Simulation summary

W_Ti at the (131) twin boundary in C54 TiSi2 (most stable site, one solute atom per 0.73 nm², with a the shortest axis and c the longest) was studied in r2SCAN, where its solute-to-nearest-Si distance for the W solute equals 2.55 Å, its solute-to-nearest-Ti distance for the W solute equals 3.15 Å, its Q_Bader(W solute) equals 0.16 e and its V_Vor(W solute) equals 14.1 Å^3.